Simulation summary

We ran DFT-HSE06 on HfTiAuCu (space group No. 99) and found that its N(E) within ~0.4 eV of E_F is 0.421 states/eV per atom.
When B2 NiMn (space group Pm-3m) (+4.5% uniaxial strain along [111], other dimensions held) is calculated with DFT-r2SCAN, the N(E) within ~0.2 eV of E_F is 0.497 states/eV per atom, the mean Fermi velocity ⟨v_F⟩ is 4.398 10⁵ m/s, the spin polarization near the Fermi level is -35.56 %, the largest atomic spin magnetic moment is 3.929 Bohr magnetons, the E_strained − E_unstrained is 22.77 meV per atom and the uniaxial stress σ (positive in tension) is 12.05 GPa.
When Mo8NbW (space group P-1) (on the lattice of Mo8CrW) is calculated with DFT-PBEsol, the N(E) within ~0.2 eV of E_F is 0.528 states/eV per atom.
We ran AM05 on TiTaW2Si2 (space group No. 42) and found that its N(E) within ~0.2 eV of E_F is 0.759 states/eV per atom.
We ran DFT-r2SCAN on Sc4TiC4 (space group No. 87) and found that its theoretical density is 3.698 g/cm³, its avg. NN distance r_NN is 2.173 Å, its a is 7.294 Å, its unit cell dimension c is 4.654 Å and its average nearest-neighbor distance at the 6-coordinate C site is 2.302 Å.
When SrPb3S4 (space group No. 166) (+0.5% uniaxial strain along [1-100]) is calculated with DFT-r2SCAN, the mean transverse normal strain is -0.149 %.
We ran DFT-r2SCAN on InAlAsBi (space group No. 17) (on the lattice of InAlAsSb) and found that its lowest zone-center optical phonon frequency (negative if imaginary) is 27.33 cm^-1.
When Al7N3Sb4 (space group No. 146) is calculated with DFT-HSE06, the lowest zone-center optical phonon frequency (negative if imaginary) is 80.79 cm^-1.